Task: estimate the rev-vdW-DF2 result for PF on Si-terminated CoSi2(111) (remark: this method missed its lab check).
Answer: energy of formation from HF(g), PH3(g) and H2(g) -1.04 eV

Q: What does optB88-vdW//r²SCAN+rVV10 give for the reaction BuSH → SBu* + H* (by S-H scission, opening one of the surface's Si-N bonds; BuSH = butanethiol) on β-Si3N4(0001) surface terminated with 6.0 OH nm⁻² and 6.0 NH nm⁻² (1.50 nm² surface unit cell) (remark: not checked against measurements; the slab has a lower form)?
A: The ΔE_r for forming the adsorbed products from the non-interacting reactants is 1.02 eV.